| crystal | space group | system | method | mean atomic volume [Å3/atom] |
|---|---|---|---|---|
| SnSi5Ge6 | Pmm2 | -1.5% uniaxial strain along [010] | PBEsol | 22 |
| trigonal GeSn4C | P3m1 | - | r2SCAN | 27 |
| Ru11Rh | Pmm2 | - | GFN1-xTB (tight binding) | 14 |
| orthorhombic ordered Si0.5Ge0.5 | Amm2 | - | GFN1-xTB (tight binding) | 23 |